formula	symmetry	system	lab value	functional	remark	result
In1 S2 Ta1	P$\bar{6}$m2	(11$\bar{2}$0) surface plane, film thickness 8.3 Å	-	PET-MAD-S 1.6 (machine-learned potential)	-	surface energy γ 1.11 J/m^2
aluminum antimonide (AlSb)	F$\bar{4}$3m	(1 1 0) surface plane, film thickness 15.4 Å	ionisation energy 5.22 eV (single crystal, (110) face, 2e+17 carriers per cm³, 300 K, p-type, photoemission threshold)	r²SCAN	-	valence band maximum below the vacuum level 5.07 eV
rocksalt zirconium nitride	-	(1 1 0) surface plane, film thickness 8.1 Å	-	LDA (VWN)	-	DOS within ~0.2 eV of E$_{F}$ 0.542 states/eV per atom
MgPb4SnS6	P2/m	-	-	GGA-PBE	-	average distance between S and its 6 nearest neighbours 2.937 Å
CoPtAuCu	Pmm2	-	-	GGA-PBE	-	theoretical E$_{gap}$ 0.00 eV
Mo1 S6 W2	Cm	two-dimensional crystal, 2 ML	-	PBE+D3(BJ)	doubtful	valence band maximum below the vacuum level 5.26 eV
Au2 Ca2 Pb1	P4/mbm	(1 0 0) surface plane, film thickness 4.0 Å	-	r²SCAN	-	theoretical E$_{gap}$ 0.00 eV
Cu2 Sb2 Sr1	Cmme	substitutional Si on the Sb site (5-fold site), 1-in-12 replacement	-	SevenNet-l3i5 (machine-learned potential)	-	substitution energy E$_{sub}$ 0.17 eV
Ge1 Se1 Sn4 Te4	Cm	neutral Se-on-Sn antisite (site 3 of 4), 30-atom cell, chemical potentials of the pure elements	-	GGA-PBEsol	-	formation energy 1.34 eV
ordered Ga$_{0.5}$Al$_{0.5}$Sb	P3m1	(11$\bar{2}$0) surface plane, film thickness 8.8 Å	-	PET-OMat-S (machine-learned potential)	-	surface energy γ 0.45 J/m^2
AgCoO2	P63/mmc	Zn substituting for Co, 25% Zn	-	GGA-PBE	doubtful	net magnetic moment of the simulation cell (spin only) 0.176 μB; maximum local spin moment 0.065 μB
I2 O6 Zn1	P3	two-dimensional crystal, 1 layer thick	-	PBEsol+D3	doubtful	valence band maximum below the vacuum level 5.27 eV